Compound	System	Method	Remark	Nuclear quadrupole coupling constant C_Q of ⁶⁷Zn [MHz]
reduced-density amorphous InGaZnO4 (ρ = 5.24 g cm⁻³)	Zn atom (bonded to 4 O; to 5 O without the defect; 2.65 Å from the defect) at an O vacancy holding one H (charge +1; as H on metal; the missing O was bonded to 2 Ga and 1 Zn; nearest metals Ga at 1.9 Å, Zn at 2.7 Å, Ga at 3.1 Å, Zn at 3.2 Å and Ga at 3.3 Å)	LAK on r2SCAN geometries	such values missed their lab check; a learned potential made the glass	16.1